Simulation summary

Ba2ScRuO6 (Fm-3m) was studied in DFT-LDA (remark: not the ground state; doubtful), where its volume equals 12.8 Å³ per atom.